When F substituting for C (FC) in Sc3CP (Cmcm) (1/6 substitution) is calculated with PBEsol (remark: doubtful: the average over energy may be far from the value at the Fermi level itself, and can even change the other way), the density of states within about 0.4 eV of the Fermi level is 0.748 states/eV per atom.
When Sn substituting for C (SnC) (next to 1 Si and 3 W) in WSi2C3 (P3m1) (16.7% Sn doping) is calculated with TM, the density of states within about 0.4 eV of the Fermi level is 0.347 states/eV per atom.
We ran PBEsol on W2Fe3P (P63/mmc) and found that its density of states within about 0.4 eV of the Fermi level is 1.218 states/eV per atom, its spin polarisation near the Fermi level is -25.61 % and its largest spin moment on one atom is 0.720 μB.
When PdAu2Sn3 (R-3c) is calculated with HISS, the density of states within about 0.4 eV of the Fermi level is 0.285 states/eV per atom.
When As substituting for Ge (AsGe) in copper germanium sulfide (Cu2GeS3) (Imm2) (1/5 substitution) is calculated with r2SCAN, the density of states within about 0.4 eV of the Fermi level is 0.297 states/eV per atom.
When neutral antisite Ag on the Sn sublattice (AgSn) (site 2 of 3) in La2AgAu3Sn4 (P-4m2) (30 atoms per supercell) is calculated with r2SCAN, the density of states within about 0.4 eV of the Fermi level is 0.357 states/eV per atom.
We ran r2SCAN on Pt substituting for Mn in MnCo2Sn (Fm-3m) (1 in 8) and found that its density of states within about 0.4 eV of the Fermi level is 0.535 states/eV per atom, its spin polarisation near the Fermi level is -6.38 %, its net spin moment of the cell is 39.67 μB and its largest spin moment on one atom is 3.502 μB.
We ran vdW-DF on S substituting for N (SN) (next to 2 Hf, 2 Ti and 2 Zr) in HfZr2TiN2 (Amm2) (1/8 substitution) and found that its density of states within about 0.4 eV of the Fermi level is 0.510 states/eV per atom.